compound  space group  system  theory  remark  defect formation energy [eV]
GeSi11  C2  neutral hydrogen interstitial defect (H_{i}), supercell of 36 atoms, under silicon-rich conditions  PBE  -  1.50
Co3O4  Fd-3m  neutral O vacancy, 28-atom cell, O-rich  PBEsol  -  3.57
SnGeSSe3  P3m1  neutral S interstitial, 24-atom cell, from the pure elements  r2SCAN+D3(BJ)  doubtful: it includes the strain energy of another functional's geometry  0.74
Sn2GeSiO8  I-4  neutral silicon-on-tin antisite (Si_{Sn}) (8-fold site), 24-atom simulation cell, with respect to the elemental phases  MACE-MPA-0+D3(BJ) (machine-learned potential)  -  0.11
SnSi9  Cm  neutral Si vacancy (site 7 of 9), 30-atom cell, Si-rich  r2SCAN+rVV10  doubtful: a label or description may not fit the structure that was computed  3.61
hexagonal InN  -  neutral indium vacancy (V_{In}), supercell of 36 atoms, under indium-rich conditions  PBEsol  -  6.56
HfTiGeSi3  C2  neutral Hf-on-Ge antisite, 36-atom cell, from the pure elements  PET-OMat-S (machine-learned potential)  -  0.84
SnGeSi10  Cm  neutral germanium interstitial (Ge_{i}), 36-atom simulation cell, with respect to the elemental phases  r2SCAN  doubtful: it includes the strain energy of another functional's geometry  3.98
LaCuGa3  I4mm  neutral lanthanum vacancy (V_{La}), 25-atom simulation cell, with respect to the elemental phases  PET-OMAD-S (machine-learned potential)  -  3.41
Ba2TiPbO6  P4mm  neutral fluorine interstitial defect (F_{i}), 30-atom simulation cell, with respect to the elemental phases  PBEsol  doubtful: it includes the strain energy of another functional's geometry  -0.77
In4Sb3As  P-43m  neutral As-on-In antisite, 32-atom cell, from the pure elements  vdW-DF-cx  doubtful: it includes the strain energy of another functional's geometry  1.30
TaPtSe4  P-3m1  neutral Pt interstitial, 24-atom cell, from the pure elements  optB88-vdW  doubtful: it includes the strain energy of another functional's geometry  1.32
PdAu  R-3m  neutral Pd vacancy, 32-atom cell, Pd-rich  LDA  doubtful  1.45
rock salt TiN  -  neutral nitrogen vacancy (V_{N}), supercell of 32 atoms, under nitrogen-rich conditions  PBEsol  -  2.92
Co2HfSi2  I4/mmm  neutral silicon vacancy (V_{Si}), 25-atom simulation cell, with respect to the elemental phases  SevenNet-l3i5 (machine-learned potential)  -  2.75
Zr8C3N5  P1  neutral N vacancy (site 5 of 5), 32-atom cell, from the pure elements  PBEsol  -  3.29